Computed values

Nb$_2$Rh (Fmmm) | PBEsol+DMFT | computed band gap 0.00 eV
C24H12Br6 (P-1) | HSE06+D3(BJ) | computed band gap 1.86 eV